DFT results

[DFT (PBEsol)] NiMo3 [Pm-3m]: cell length a = 3.826 Å, D_calc = 10.28 g cm⁻³, mean nearest-neighbor separation = 2.705 Å, minimum nearest-neighbour distance = 2.705 Å
[r2SCAN meta-GGA] Nb3TaAsP3 [Cm], Ge on the P site (site 3 of 3), 1-in-9 replacement: cell length a = 12.01 Å, unit-cell parameter b = 3.379 Å, unit-cell parameter c = 6.764 Å, mean dopant-site bond length (CN = 6) = 2.599 Å, volume change per atom = 0.938 %
[DFT (PBE)] InGa2AlO6 [Cm], neutral Ga vacancy (site 2 of 2), 30-atom cell: net μ_spin per cell = 2.999 Bohr magnetons, largest local spin magnetic moment μ_spin = 0.633 Bohr magnetons
[r²SCAN+D3(BJ)] MoNbSe4 [Cm]: cell length a = 12.80 Å, unit-cell parameter b = 3.388 Å, unit-cell parameter c = 5.873 Å, D_calc = 6.658 g cm⁻³, mean nearest-neighbor separation = 2.546 Å, lattice parameter β (conventional cell) = 98.86 °
[r2SCAN meta-GGA] Cd4S2TeSe [Pm]: Debye temperature Θ_D from the average sound velocity = 190.9 K
[DFT (PBEsol)] Ti2MnCdO6 [Pc], In on the Cd site, 1-in-4 replacement (remark: not the ground state): cell length a = 5.191 Å, unit-cell parameter b = 5.361 Å, unit-cell parameter c = 9.145 Å, mean dopant-site bond length (CN = 8) = 2.347 Å, volume change per atom = -0.659 %
[DFT (PBEsol)] AlSc2N3(010) [C2/c], film thickness 4.6 Å: γ_surf = 3.03 J/m2
[DFT (PBE)] WSSe [Pm], ultrathin sheet, 1L (remark: doubtful): valence band maximum below the vacuum level = 4.95 eV